{"compound": "zinc-blende SiGe", "space_group": "F-43m", "system": "vacancy of Si, an ordered alloy, charge -1, spin 3/2, about Td symmetry, nucleus: Ge with 3 Si at 2.42 Å, with the most spin, mean of 4 alike", "method": "HSE06", "remark": "the isotropic part lacks core polarization", "smallest-magnitude principal value of the ⁷³Ge hyperfine tensor [MHz]": -70.0, "intermediate-magnitude principal value of the ⁷³Ge hyperfine tensor [MHz]": -70.0, "principal component of A(⁷³Ge) with the largest absolute value [MHz]": -86.0}
{"compound": "Ge", "system": "vacancy (V_Ge), at the measured lattice, charge -3, spin 1/2, about C1 symmetry, nucleus: Ge with 4 Ge at 2.46 to 2.54 Å, 5.57 Å from the atom with the most spin", "method": "HSE06", "remark": "probably depends on the cell's size; sensitive to the k-mesh; rough, as it's sensitive to the k-mesh; the isotropic part lacks core polarization", "smallest-magnitude principal value of the ⁷³Ge hyperfine tensor [MHz]": -21.4, "intermediate-magnitude principal value of the ⁷³Ge hyperfine tensor [MHz]": -22.0, "principal component of A(⁷³Ge) with the largest absolute value [MHz]": -31.9}